Compound; System; Functional; Remark; Result
polar orthorhombic (Pca21) ZrO2 with Mg on 6.25% of the cation sites and Nb on 12.5% of the cation sites; stress-free, one quasi-random Zr26Nb4Mg2O64 cell, single domain, axis 1 the long one and 3 along the polarization as counted from fluorite; LDA; not checked against measurements; "piezoelectric constant e33 -1.82 C/m²; piezoelectric constant e31 -1.58 C/m²; piezoelectric constant e32 -1.85 C/m²; piezoelectric constant e15 -0.19 C/m²; piezoelectric constant e24 0.84 C/m²"
La-substituted wurtzite Zn0.67Mg0.33O (cation-site fraction 4.17%) with compensating cation vacancies (cation-site fraction 2.08%); σ = 0, monodomain, single SQS configuration, Zn29Mg16La2O48; r2SCAN+rVV10; not checked against measurements; "piezoelectric constant e33 1.64 C/m²; piezoelectric constant e31 -0.41 C/m²; piezoelectric constant e15 -0.42 C/m²; piezoelectric constant e31,f of a clamped film -1.33 C/m²"